crystal & symmetry & system & functional & remark & result \\
\hline
Sr$_3$La(CN$_2$)$_2$F$_5$ & Cm, No. 8 & migration of the Sr vacancy, ion charge: 2, path: the easiest & r2SCAN on a learned potential's paths & - & E$_{mig}$ 0.92 eV \\
SiC & - & diffusion of the $\mathrm{Sn_{Si}}$-$\mathrm{Vac_{Si}}$ complex, 4H, -2 charge state, unpaired electrons: 2 & RPA+ on r2SCAN's orbitals & r2SCAN's gap at that k-point is only 0.49 eV in one structure, and the RPA is unsure at small gaps; The program warned of lost_moment; this method missed its lab check & barrier height for (0 0 1) in-plane migration 2.93 eV \\
SrTiO3 & - & Co migration by the interstitial mechanism, tetragonal, charge +2, unpaired electrons: 1 & hybrid DFT (HSE06) & The search reached its limit of time before it had tried every likely hop, so a lower path is likelier than usual; If the spin changes on the way, to 3 unpaired electrons, the barrier in r2SCAN could be as low as 1.56 eV; If the spin changes on the way, to 3 unpaired electrons, the barrier in HSE06 could be as low as 1.48 eV; this method missed its lab check & 3D migration barrier 1.92 eV \\
Sc$_2$O$_3$ & Ia$\bar{3}$, No. 206 & diffusion of interstitial Mo, bixbyite, +2 charge state, unpaired electrons: 2 & DFT (r2SCAN) & - & 3D migration barrier 2.47 eV \\
delta-Pd$_2$Al$_3$ & - & diffusion of interstitial Al, path: the easiest & r2SCAN on a learned potential's paths & - & E$_{mig}$ 0.58 eV \\
LiTaO$_3$ & R3c, No. 161 & diffusion of interstitial Pt, rhombohedral, +2 charge state & hybrid DFT (HSE06) & - & 3D migration barrier 1.51 eV \\
C & - & diffusion of interstitial W, diamond-cubic, neutral & CCSD(T) embedded in RPA+ & The region's orbitals weren't clearly set apart from the rest in both structures, so the two regions may not be alike; The program warned of embedding_orbital_count_uncertain & 3D migration barrier 4.20 eV \\
CdZn$_3$Se$_4$ & P$\bar{4}$3m, No. 215 & diffusion of interstitial Zn, ion charge: 2, path: the easiest & HSE06 on a learned potential's paths & - & E$_{mig}$ 0.80 eV \\
WS$_2$ & - & diffusion of interstitial F, bulk 2H, -1 charge state & CCSD(T) embedded in RPA+ & r2SCAN's barrier changed by -0.12 eV from the smaller supercell to the larger, so it may not be converged in the cell's size; The program warned of gap_may_close; this method missed its lab check & barrier height for (0 0 1) in-plane migration 1.34 eV \\
δ-Ni$_2$Si & - & migration of the Ni vacancy, path: the easiest & r2SCAN on a learned potential's paths & - & E$_{mig}$ 1.00 eV \\
Si$_3$N$_4$ & - & diffusion of interstitial Fe, β-phase, +1 charge state, unpaired electrons: 3 & CCSD(T) embedded in RPA+ & The program warned of embedding_open_shell_cut; this method missed its lab check & migration barrier along [0 0 1] 0.58 eV \\
BN & F-43m & Ta migration by the interstitial mechanism, zinc-blende, charge +2, unpaired electrons: 1 & DFT (r2SCAN) & - & 3D migration barrier 2.36 eV \\
LiCl & - & Li migration by the vacancy mechanism, rock-salt, charge -1 & RPA+ on r2SCAN's orbitals & - & activation energy for one nearest-neighbor hop (3.61 Å) 0.43 eV \\
EuCo$_2$P$_2$ & I4/mmm, No. 139 & diffusion of interstitial Co, path: the easiest & r2SCAN on a learned potential's paths & - & E$_{mig}$ 0.47 eV \\
MoS$_2$ & - & diffusion of interstitial O, bulk 2H, neutral & DFT (r2SCAN) & this method missed its lab check & barrier height for (0 0 1) in-plane migration 1.68 eV \\
Si & - & Ag migration by the interstitial mechanism, diamond-cubic, charge +1 & RPA+ on r2SCAN's orbitals & - & 3D migration barrier 0.38 eV \\
HfO$_2$ & - & diffusion of interstitial He, monoclinic, neutral & DFT (r2SCAN) & this method missed its lab check & barrier height for (1 0 0) in-plane migration 1.74 eV \\
Ruddlesden-Popper Ba$_2$ZrS$_4$ & - & migration of the Ba vacancy, ion charge: 2, path: the easiest & r2SCAN+rVV10 on a learned potential's paths & - & E$_{mig}$ 0.93 eV \\
GeO$_2$ & - & diffusion of interstitial W, rutile, +3 charge state, unpaired electrons: 1 & DFT (r2SCAN) & this method missed its lab check & migration barrier along [0 0 1] 2.40 eV \\
CoPdO$_2$ delafossite & - & migration of the O vacancy, path: the easiest & r2SCAN+U on a learned potential's paths & - & E$_{mig}$ 4.17 eV \\
GaP & - & diffusion of interstitial H, +1 charge state & CCSD(T) embedded in RPA+ & - & 3D migration barrier 0.82 eV \\
InGaAs$_2$ & P$\bar{4}$m2, No. 115 & diffusion of interstitial Ta, ordered zinc-blende, +2 charge state, unpaired electrons: 1 & DFT (r2SCAN) & The search reached its limit of time before it had tried every likely hop, so a lower path is likelier than usual & migration energy for two-dimensional diffusion in the (0 0 1) plane 1.14 eV; upper bound to the energy barrier for migration in three dimensions 1.23 eV \\
Al$_2$O$_3$ & - & diffusion of the $\mathrm{N_{O}}$-$\mathrm{Vac_{O}}$ complex, corundum, +1 charge state & CCSD(T) embedded in RPA+ & this method missed its lab check & 3D migration barrier 2.74 eV \\
BAs & F$\bar{4}$3m, No. 216 & diffusion of interstitial Ag, zinc-blende, +1 charge state & hybrid DFT (HSE06) & - & 3D migration barrier 1.19 eV \\
SnO2 & P42/mnm & Pd migration by the interstitial mechanism, rutile, charge +2 & hybrid DFT (HSE06) & - & migration barrier along [0 0 1] 0.92 eV \\
HfZrS6 & Pm & S migration by the interstitial mechanism, path: the easiest & r2SCAN+rVV10 on a learned potential's paths & - & E$_{mig}$ 0.63 eV \\
SiO$_2$ & P3$_2$21, No. 154 & diffusion of interstitial S, α-quartz, -2 charge state & DFT (r2SCAN) & - & migration barrier along [0 0 1] 0.46 eV; upper bound to the energy barrier for migration in three dimensions 0.57 eV \\
In$_2$O$_3$ & - & diffusion of the $\mathrm{Ti_{In}}$-$\mathrm{Vac_{In}}$ complex, bixbyite, -2 charge state & RPA+ on r2SCAN's orbitals & The lowest form's or the saddle's largest moves, in the smaller cell and then in HSE06, add up to over 0.8 Å, so HSE06's value is less sure; this method missed its lab check & 3D migration barrier 2.66 eV \\
KBr & - & migration of the K vacancy, rock-salt, -1 charge state & RPA+ on HSE06's orbitals & - & activation energy for one nearest-neighbor hop (4.67 Å) 0.68 eV \\
YOF & R$\bar{3}$m, No. 166 & diffusion of the $\mathrm{Ca_{Y}}$-$\mathrm{Vac_{Y}}$ complex, rhombohedral, -4 charge state & DFT (r2SCAN) & The guest and the vacancy have formal charges of one sign, so they may repel, and be kept together only by the definition & migration energy for two-dimensional diffusion in the (0 0 1) plane 3.21 eV; maximum saddle-point energy of jumps in which the solute moves 2.91 eV; upper bound to the energy barrier for migration in three dimensions 3.75 eV \\
CdTe & - & diffusion of interstitial Ge, +2 charge state & DFT (r2SCAN) & - & 3D migration barrier 0.91 eV \\
InP & - & diffusion of interstitial Li, +1 charge state & DFT (r2SCAN) & - & 3D migration barrier 0.62 eV \\